{"formula": "TlAgBiF6", "sg": "#65", "xc": "GW (G₀W₀@HSE06)", "calculated electronic band gap [eV]": 4.23}